## Cd₂Mg₆S₅Te₃ (P3m1, #156), -1% biaxial strain parallel to (0001)
HSE06 results
volume: 26.7 Å³/atom

## Cs3Na2Cl3IBr (I-4m2)
r²SCAN results
calculated smallest direct gap: 4.218 eV

## In₄Sn₄SbP₃ (P4̄3m, #215)
PET-OMAD-S (machine-learned potential) results
lowest optical phonon at the zone centre (negative if imaginary): -122.5 cm⁻¹

## BaFeS₂O₈ (P3̄m1, #164), -1.5% strain applied along the [0001] axis
HSE06 results
calculated band gap: 3.87 eV

## InB₂N₂As (Fmm2, #42)
HSE06 results
calculated smallest direct gap: 1.162 eV

## MgGeAs2 (I-42d), at 0.5 GPa
HSE06 results
change in volume: -0.807 %

## Cs2InCl5 (P4/mmm)
HSE06 results
remark: doubtful
hole mass (harmonic mean over directions): 1.899 m_e

## Li₂GdZn₉ (C2/m, #12)
PBE+U results
formation energy: -0.22 eV/atom

## ScMnRh₂ (P4/mmm, #123)
PBEsol results
lattice constant a: 4.337 Å
lattice constant c: 3.126 Å
density: 8.634 g/cm³
mean distance to the nearest neighbour: 2.673 Å

## NaAl₂S₃I (Cm, #8)
HSE06 results
calculated band gap: 3.41 eV

## NaLaZr₂O₆ (R3, #146), uniaxially strained by -2.25% along [11̄00], zero transverse strain
PBEsol results
energy relative to the unstrained cell: 6.051 meV/atom
uniaxial stress, positive in tension: -6.083 GPa

## CS₁₄ (R3̄m, #166), external pressure of 6 GPa
r2SCAN0 results
calculated band gap: 4.01 eV